{"compound": "a-SiO2 (4.1 OH/nm²)", "system": "reaction O-[C4H12NSi]* + Ru(dmpd)2 → O-Ru(dmpd)* + [C4H12NSi]dmpd (Ru(dmpd)2 = bis(2,4-dimethylpentadienyl)ruthenium) at a full inhibitor layer of bis(dimethylamino)dimethylsilane (bound by SiMe2(NMe2)2 + H* → SiC4H12N* + C2H7N; 2.1 per nm²), less one molecule per cell,, in-plane cell area 1.45 nm²", "method": "r²SCAN+rVV10", "remark": "not checked against measurements; from a constrained structure, not a true saddle; one patch of a glass that a learned potential made; the reference layer relaxed to a lower form; the slab has a lower form", "ETS relative to the separated reactants [eV]": 3.90, "activation barrier from the adsorbed state [eV]": 4.68}
{"compound": "bare W(110)", "system": "reaction Mo(NMe2)4 → C8H23MoN4* + H* (by C-H scission; Mo(NMe2)4 = tetrakis(dimethylamido)molybdenum) at a full inhibitor layer of acetic acid (bound by AcOH → C2H3O2* + ½ H2; 7.4 per nm²), 1.48 nm² cell", "method": "rev-vdW-DF2//r²SCAN+rVV10", "remark": "not checked against measurements; from a constrained structure, not a true saddle; the inhibitors move aside, over an unknown barrier", "ETS relative to the separated reactants [eV]": 4.47, "activation barrier from the adsorbed state [eV]": 4.94, "ΔE‡ shift of the TS level by the inhibitor (inhibited − uninhibited, best site on each) [eV]": 8.29}
{"compound": "bare Ru(0001)", "system": "reaction [C5H6O2]H* + Hf(NMe2)4 → [C5H6O2]Hf(NMe2)3* + HNMe2 (Hf(NMe2)4 = tetrakis(dimethylamido)hafnium) at a full inhibitor layer of acetylacetone (enol) (bound by Hacac → C5H7O2* + ½ H2; 2.5 per nm²), 1.57 nm² cell", "method": "optB88-vdW//r²SCAN+rVV10", "remark": "not checked against measurements", "ETS relative to the separated reactants [eV]": -0.55, "activation barrier from the adsorbed state [eV]": 0.61, "reaction energy before product desorption, relative to the separated reactants [eV]": -1.86, "ΔEr for non-interacting reactants going to non-interacting products [eV]": -1.15}
{"compound": "a-Al2O3 (7.2 OH/nm²)", "system": "reaction OH* + HCOOH → O2CH* + H2O, in-plane cell area 1.11 nm²", "method": "r²SCAN+rVV10", "remark": "this method missed its lab check on barriers; one patch of a glass that a learned potential made; the slab has a lower form", "ETS relative to the separated reactants [eV]": -1.19, "maximum barrier from a local minimum on the reaction path [eV]": 0.24}
{"compound": "a-Si3N4 with an areal density of 4.3 per nm² for NH2 and 4.3 per nm² for NH", "system": "reaction Mo(CO)6 → MoC6O6(NH2)* (in which the surface's Si-N bond parts, with what it took from the surface in brackets) at a full inhibitor layer of HCOOH (bound by HCOOH + NH2* → CHO2* + NH3; 4.3 per nm²), less one molecule per cell,, in-plane cell area 1.16 nm²", "method": "rev-vdW-DF2//r²SCAN+rVV10", "remark": "not checked against measurements; an unconfirmed saddle; its edge-sharing tetrahedra may be unusually reactive; one patch of a glass that a learned potential made; the slab has a lower form", "ETS relative to the separated reactants [eV]": 0.79, "activation barrier from the adsorbed state [eV]": 1.33, "ΔE‡ shift of the TS level by the inhibitor (inhibited − uninhibited, best site on each) [eV]": -0.25}
{"compound": "bare TiN(100) slab", "system": "reaction [C4H9O3P]H* + RuO4 → [C4H9O3P]ORuO2(OH)* at a full inhibitor layer of butylphosphonic acid (bound by BuPO3H2 → PC4H10O3* + ½ H2; 5.6 per nm²), in-plane cell area 1.78 nm²", "method": "rev-vdW-DF2//r²SCAN+rVV10", "remark": "not checked against measurements; an unconfirmed saddle; its electronic state is in doubt", "ETS relative to the separated reactants [eV]": 0.74}